Simulation summary

## a-HfO2 slab with 6.7 surface OH per nm², reaction O-H* + GaMe3 → O-GaMe2* + CH4 (GaMe3 = trimethylgallium) at a full inhibitor layer of butanethiol (bound by BuSH + OH* → C4H9S* + H2O; 3.3 per nm²), less one molecule per cell,, 1.19 nm² supercell, gas pressure 10 Pa
transition-state theory on HSE06-D3(BJ)//r2SCAN+rVV10 results
remark: not checked against measurements; one patch of a glass that a learned potential made; with estimated vibrations
Arrhenius activation energy of the surface reaction starting from the adsorbed state at 250 °C: 1.01 eV
log10(k/s⁻¹) from the adsorbed state at 250 °C: 3.4
log10 kr (reverse reaction, kr in s⁻¹) at 250 °C: 2.6
EA (Arrhenius) for volatile product desorption at 250 °C: 0.03 eV
log10 k_des (k_des in s⁻¹) for the gaseous product at 250 °C: 12.4
decadic logarithm of the reaction probability per incident molecule at 250 °C: -5.7